DFT results

We ran rev-vdW-DF2 + harmonic transition-state theory on inward transport of atomic carbon at the Al3Ti (110) facet terminated by aluminum (C areal density 1.4 nm⁻², from the energetically preferred site in the top 2.15 Å to that 2.15–5 Å below the surface) (remark: not checked against measurements; a whole plane shifted sideways, so it may depend on the slab's size) and found that its log10 of the rate constant in s⁻¹ (200 °C) is -9.0, its log10 of the rate constant in s⁻¹ (300 °C) is -5.2 and its log10 of the rate constant in s⁻¹ (400 °C) is -2.4.

When the elementary step HCOOH* → CHOH* + O* on Br-covered Mo(321) with 6.3 preadsorbed Br atoms per nm² (simulation cell of 1.11 nm² in the surface plane) is calculated with harmonic transition-state theory on RPBE//rev-vdW-DF2 (remark: the reactant is unbound in this method, so this means little), the log10 of the forward rate constant in s⁻¹ (200 °C) is 9.5, the log10 of the forward rate constant in s⁻¹ (300 °C) is 10.2 and the log10 of the forward rate constant in s⁻¹ (400 °C) is 10.6.

We ran B3LYP-D4/C-PCM on the third intermediate in the aqueous cleavage of the Si-O bond of SiF3-OSn(OH)3 (a cluster model of a silicate of Sn) by H3PO4 (3 further explicit waters, etchant at 1 mol/L, associative path; at this point: adduct) and found that its Si-O distance (bond to the leaving group) is 1.819 Å.

We ran PBEsol ΔSCF on r²SCAN geometries on Ga on As's site next to Te on As's site in zinc-blende GaAs (F-43m) (charge -1, atom: As with 4 Ga at 2.43 to 2.48 Å, 4.0 Å from the defect) (remark: such values missed their lab check; one k-point can split like atoms by about 0.3 eV) and found that its core-level As 3d binding-energy shift (relative to the perfect crystal) is -0.36 eV.

When R-type (parallel) bilayer GaS sliding from the AbbA BccB state to the AbbA CaaC state (εxx = εyy = -2%, atomic planes listed from the bottom, A/B/C for anions and a/b/c for cations) is calculated with rev-vdW-DF2 (remark: not checked against measurements), the lattice constant (fixed at the lone layer's with this strain) is 3.528 Å, the change in the electrostatic potential step (vacuum above minus below) is 37.4 mV, the switchable 2D polarization (half the magnitude of the change in the vertical dipole per area) is 0.166 pC/m, the peak interlayer shear stress is 277 MPa, the 2D elastic constant C11 of one layer is 97.8 N/m and the 2D elastic constant C12 of one layer is 25.5 N/m.

When an In atom (bonded to 5 O; 2.44 Å from the defect) at an O vacancy (charge +2; the missing O was bonded to 2 In and 2 Zn; nearest metals Zn at 2.0 Å, In at 2.4 Å, Zn at 2.6 Å, In at 2.9 Å and Zn at 3.3 Å) in a-InZnO (In:Zn = 1:5) is calculated with LAK on r²SCAN geometries (remark: such values missed their lab check, which had only other elements; a learned potential made the glass; the sign means little, as η is near 1), the quadrupole coupling C_Q of ¹¹⁵In is -275 MHz.

We ran r²SCAN on the W_Al defect in alpha-aluminium oxide (R-3c) (M_tot = 0 μ_B at q = +3, M_tot = 1 μ_B at q = +2) (remark: a lower state was found) and found that its mass-weighted displacement ΔQ between the charge states (+3/+2) is 1.18 amu^½ Å and its largest displacement of an atom between the charge states (+3/+2) is 0.11 Å.

When splitting of chemisorbed MoOI into adsorbed MoI and an oxygen adatom on Si-terminated Mo5Si3(110) is calculated with r²SCAN+rVV10//rev-vdW-DF2 (remark: the same calculation in rev-vdW-DF2 missed its lab check), the activation barrier from the adsorbed reactant is 0.48 eV.

We ran HSE06 on r²SCAN geometries on an O atom (bonded to 2 In and 2 Ga; 3.98 Å from the defect) at two interstitial H from a split H2 (charge 0; as one H on metal and a hydroxyl; the metals nearest to either H are In at 1.8 Å, In at 2.6 Å, In at 2.6 Å, In at 2.6 Å and In at 2.7 Å) in amorphous In-Ga-Zn-O (In:Ga:Zn = 4:1:1) (remark: such values missed their lab check; a learned potential made the glass) and found that its quadrupole coupling C_Q of ¹⁷O is 3.05 MHz.

We ran RPBE on an O vacancy near the interface of SiO2 on the polar faces of Al0.25Ga0.75N (5.9 Å into the amorphous SiO2 from interface 1, the metal face, (0001), of Al0.25Ga0.75N against SiO2, total charge 0, reaction: among the atoms of Si-Si + H2, a step that breaks H-H and forms Si-H and Si-H) (remark: one path at one site in one model; a more direct path may be much lower; may include a change elsewhere in the stack; not checked against measurements) and found that its energy of the transition state relative to the neutral site alone and H2 in the gas is 2.20 eV.

We ran rev-vdW-DF2 on a bilayer of SnSSe (Se-Sn-S from the bottom) on HfSe2 in AbC BaC stacking (atomic planes listed from the bottom, A/B/C for anions, layers strained to share one in-plane unit cell) (remark: not checked against measurements) and found that its valence band maximum relative to the vacuum above is -6.098 eV and its conduction band minimum relative to the vacuum above is -5.713 eV.

When the reaction ZnEt* → Zn* + Et* (further dissociation; following ZnEt2 → ZnEt* + Et*; the grafted Zn is bonded to three Al of the surface) on bare Al(111) facet (1.10 nm² slab cell) is calculated with transition-state theory on RPBE//r²SCAN+rVV10 (remark: not checked against measurements), the log10 of the rate constant of crossing the barrier in s⁻¹ (100 °C) is 1.1, the log10 of the rate constant of crossing the barrier in s⁻¹ (200 °C) is 3.4, the log10 of the rate constant of crossing the barrier in s⁻¹ (300 °C) is 5.0 and the log10 of the rate constant of crossing the barrier in s⁻¹ (400 °C) is 6.1.

We ran B3LYP-D4/C-PCM on the aqueous cleavage of the Si-O bond of Si(OH)2F-OH by F⁻ (3 further explicit waters, etchant at 1 mol/L, associative path) (remark: this method missed its lab check) and found that its Gibbs energy rise at 25 °C (between the two points that set ωB97M-V's barrier) is 74.6 kJ/mol.

When TS2 of the aqueous SiF3-NHCH3 + H2O reaction (Si–N cleavage, cluster model of SiCN) (3 further explicit waters, in pure water, associative path; at this point: H transfer) is calculated with ωB97M-V/SMD//B3LYP-D4 (remark: a structure keeps a stray imaginary mode), the Si-N Wiberg bond order (bond to the leaving group) is 0.74, the intrinsic atomic orbital charge on the central Si is 1.96 e and the intrinsic atomic orbital charge on the leaving N is -0.86 e.

When SF6 on anatase TiO2(101) after fluorination to 5.2 terminal and 5.2 bridging F per nm² (molecularly adsorbed at 0.86 per nm²) is calculated with r²SCAN+rVV10, the net Bader charge on the adsorbate is 0.00 e and the vacuum level shift on adsorption is -0.07 eV.

When a C atom (bonded to 2 H, C and S) of intact adsorbed BuSH on bare Ge(100), with buckled dimers (p(2×2)) (coverage 0.78 per nm²) is calculated with r²SCAN ΔSCF on r²SCAN+rVV10 geometries (remark: not checked against measurements; less sure, as electrons probably drifted into a level that the hole pulls down), the core-level C 1s binding-energy shift (relative to C bonded to 2 H, C and S in gaseous BuSH) is -0.92 eV and the final-state (screening) part of the C 1s shift (relative to C bonded to 2 H, C and S in gaseous BuSH) is -2.15 eV.